Simulation summary

r2SCAN ΔSCF on r2SCAN+rVV10 geometries run on bare Ru(0001) slab, F atom (bonded to C, and to Ru of the surface) of intact adsorbed CF2, coverage 0.99 × 10¹⁴ cm⁻² (remark: not checked against measurements) finished: core-level F 1s binding-energy shift (relative to F bonded to C in gaseous CF2, after adding the adsorbate-free surface's work function) = -5.35 eV, initial-state part of the F 1s shift (relative to F bonded to C in gaseous CF2, after adding the adsorbate-free surface's work function) = -1.22 eV, final-state (screening) part of the F 1s shift (relative to F bonded to C in gaseous CF2, after adding the adsorbate-free surface's work function) = -4.13 eV
ωB97M-V//ωB97X-D3(BJ) run on gaseous TiCp2Me⁻, anion of: bis(cyclopentadienyl)(methyl)titanium finished: ground-state spin multiplicity = 3
DFT (r2SCAN) run on bcc Nb Σ5 (210)[001] symmetrical tilt grain boundary with Co impurity, one segregated atom for every 0.98 nm² of boundary (remark: not checked against measurements; the two sides sheared, so it depends on the coverage) finished: free-surface segregation energy from a substitutional site in bulk Nb (negative if bound) (solute at its most stable site on either fracture surface) = -0.08 eV
DFT (r2SCAN) run on silicon at the coincidence-lattice interface of iridium (111) with the tantalum-terminated (0001) face of WC-type TaN, 1 solute per 1.02 nm², 16:13 surface unit cell match, twist angle 13.9°, TaN strain 2.7% and 2.7% (remark: not checked against measurements; an idealized interface, with no sites tried inside the TaN; the host has moments that may be an artifact; the conductor would break within itself first) finished: free-surface segregation energy from a substitutional site in bulk Ir (negative if bound) (solute on the Ir fracture surface) = -0.93 eV